First-principles data

ordered Ga0.125Al0.875N in No. 8, Au dopant on a Ga site (Au_Ga), ordered phase of the alloy | DFT-HSE06 | distance from the Au atom to its nearest neighbour, N (charge +1) 2.10 Å | displacement of the Au atom from the lattice site (charge +1) 0.01 Å | distance from the Au atom to its nearest neighbour, N (charge 0) 2.11 Å | displacement of the Au atom from the lattice site (charge 0) 0.12 Å | distance from the Au atom to its nearest neighbour, N (charge -1) 2.16 Å | displacement of the Au atom from the lattice site (charge -1) 0.14 Å